Computed values

## rhombohedral K4ZnSb2 in R-3m, rhombohedral
HSE12 results
remark: doubtful
hole mass (harmonic mean over directions): 1.510 m_e

## CdNiF4, slab model of the (010) surface, about 10 Å thick ({110} on the underlying tetragonal axes)
PBEsol results
calculated band gap: 0.5 eV